DFT (r2SCAN) predicts that PdIr5Zr6 in P2/m has a N(EF) of 0.66 per eV per atom.

DFT (r2SCAN) predicts that Cu2Co3Y in P6/mmm has a N(EF) of 0.44 per eV per atom.